| Compound | System | Functional | Remark | Result |
|---|---|---|---|---|
| In-Ga-Zn oxide (amorphous, 3:1:1 metal atomic ratio) | O atom (bonded to 2 In and 1 Zn; 3.57 Å from the defect) at an O vacancy holding two H (charge +2; as one H on metal and a hydroxyl; the missing O was bonded to 2 In and 1 Ga; nearest metals Ga at 1.7 Å, In at 2.3 Å, In at 2.9 Å, In at 3.3 Å and Zn at 3.4 Å) | r²SCAN | such values missed their lab check; a learned potential made the glass; includes a lasting rearrangement of the glass | ¹⁷O NMR quadrupolar coupling parameter C_Q 5.59 MHz; electric field gradient asymmetry parameter 0.56 |
| amorphous indium gallium oxide with an atomic In:Ga ratio of 1:2 | O atom (bonded to 1 In and 2 Ga; to 2 In and 2 Ga without the defect; 1.89 Å from the defect) at interstitial H (charge -1; as a hydroxyl; nearest metals Ga at 2.3 Å, Ga at 2.4 Å, Ga at 2.6 Å, Ga at 3.0 Å and In at 3.3 Å) | r²SCAN | such values missed their lab check; a learned potential made the glass; metals trap two of the electrons, and in HSE06 such forms are almost never as stable as charge +1 | ¹⁷O NMR quadrupolar coupling parameter C_Q 5.30 MHz; electric field gradient asymmetry parameter 0.58 |
| amorphous indium zinc oxide with an atomic In:Zn ratio of 5:1 | O atom (bonded to 2 In and 1 Zn; to 3 In and 1 Zn without the defect; 3.21 Å from the defect) at an O vacancy with one H 2.8 Å away (charge -1; as H on metal; the missing O was bonded to 2 In and 1 Zn; the metals nearest to the vacant site are In at 1.8 Å, Zn at 1.9 Å, In at 2.5 Å, Zn at 2.7 Å and In at 3.6 Å) | LAK on r2SCAN geometries | such values missed their lab check; a learned potential made the glass; it may ionize in a larger cell; metals trap two of the electrons, and in HSE06 such forms are almost never as stable as charge +1 | ¹⁷O NMR quadrupolar coupling parameter C_Q 3.24 MHz |
| amorphous In-Ga oxide (In:Ga = 1:5) | O atom (bonded to 3 Ga; 2.48 Å from the defect) at an O vacancy holding one H (charge -1; as H on metal; the missing O was bonded to 1 In and 2 Ga; nearest metals Ga at 1.3 Å, Ga at 1.8 Å, In at 2.4 Å, Ga at 3.1 Å and Ga at 3.6 Å) | r²SCAN | such values missed their lab check; a learned potential made the glass; the structure isn't a minimum in HSE06; it may ionize in a larger cell; metals trap two of the electrons, and in HSE06 such forms are almost never as stable as charge +1 | ¹⁷O NMR quadrupolar coupling parameter C_Q 5.28 MHz; electric field gradient asymmetry parameter 0.32 |
| amorphous In-Zn oxide (In:Zn = 1:2) | O atom (bonded to 2 In and 1 Zn at 1.93 to 2.10 Å), defect-free, quenched sample 4 | r²SCAN | such values missed their lab check; a learned potential made the glass | ¹⁷O NMR quadrupolar coupling parameter C_Q 3.10 MHz; electric field gradient asymmetry parameter 0.37 |
| amorphous indium gallium oxide with an atomic In:Ga ratio of 2:1 | O atom (bonded to 3 In and 1 Ga; 2.49 Å from the defect) at an O vacancy (charge +2; the missing O was bonded to 2 In and 1 Ga; nearest metals Ga at 2.0 Å, In at 2.2 Å, In at 2.6 Å, In at 3.0 Å and Ga at 3.4 Å) | LAK on r2SCAN geometries | such values missed their lab check; a learned potential made the glass | ¹⁷O NMR quadrupolar coupling parameter C_Q 2.68 MHz |
| amorphous gallium zinc oxide with an atomic Ga:Zn ratio of 1:2 | O atom (bonded to 1 Ga and 3 Zn at 1.81 to 2.21 Å), quenched sample no. 4, free of defects | HSE06 on r2SCAN geometries | such values missed their lab check; a learned potential made the glass | ¹⁷O NMR quadrupolar coupling parameter C_Q -3.47 MHz |
| amorphous indium zinc oxide with an atomic In:Zn ratio of 1:5 | O atom (bonded to 4 Zn; 3.50 Å from the defect) at an O vacancy (charge 0; the missing O was bonded to 4 Zn; nearest metals Zn at 1.7 Å, Zn at 1.7 Å, Zn at 1.8 Å, Zn at 2.4 Å and Zn at 3.2 Å) | r²SCAN | such values missed their lab check; a learned potential made the glass | ¹⁷O NMR quadrupolar coupling parameter C_Q -2.12 MHz; electric field gradient asymmetry parameter 0.38 |
| amorphous Ga-Zn oxide (Ga:Zn = 5:1) | O atom (bonded to 2 Ga and 1 Zn; 3.28 Å from the defect) (the lower in coupling of 2 such) at an O vacancy (charge +2; the missing O was bonded to 3 Ga and 1 Zn; nearest metals Ga at 1.9 Å, Ga at 2.3 Å, Zn at 2.5 Å, Ga at 2.8 Å and Ga at 3.0 Å) | r²SCAN | such values missed their lab check; a learned potential made the glass; includes a lasting rearrangement of the glass | ¹⁷O NMR quadrupolar coupling parameter C_Q 5.08 MHz; electric field gradient asymmetry parameter 0.73 |
| In-Ga-Zn oxide (amorphous, 1:3:6 metal atomic ratio) | O atom (bonded to 3 Ga; 3.63 Å from the defect) at an O vacancy holding one H (charge -1; as H on metal; the missing O was bonded to 1 In, 1 Ga and 2 Zn; nearest metals Zn at 1.6 Å, Zn at 1.8 Å, Ga at 2.2 Å, In at 2.3 Å and Zn at 2.6 Å) | HSE06 on r2SCAN geometries | such values missed their lab check; a learned potential made the glass; it may ionize in a larger cell; metals trap two of the electrons, and in HSE06 such forms are almost never as stable as charge +1 | ¹⁷O NMR quadrupolar coupling parameter C_Q 4.88 MHz |
| amorphous Ga2O3 | O atom (bonded to 3 Ga; 3.48 Å from the defect) at interstitial H (charge -1; as a hydroxyl; nearest metals Ga at 2.4 Å, Ga at 2.5 Å, Ga at 2.7 Å, Ga at 3.3 Å and Ga at 3.3 Å) | LAK on r2SCAN geometries | such values missed their lab check; a learned potential made the glass; metals trap two of the electrons; includes a lasting rearrangement of the glass | ¹⁷O NMR quadrupolar coupling parameter C_Q 4.35 MHz |
| amorphous indium gallium oxide with an atomic In:Ga ratio of 1:1 | O atom (of a hydroxyl; neighbours Ga at 2.10 Å (which has 5 O), In at 2.19 Å (6 O), In at 2.28 Å (6 O); H at 0.975 Å; 0.98 Å from the defect) at interstitial H (charge +1; as a hydroxyl; nearest metals In at 2.5 Å, Ga at 2.7 Å, In at 2.7 Å, In at 2.8 Å and Ga at 2.9 Å) | HSE06 on r2SCAN geometries | such values missed their lab check; a learned potential made the glass | ¹⁷O NMR quadrupolar coupling parameter C_Q -5.32 MHz; electric field gradient asymmetry parameter 0.60 |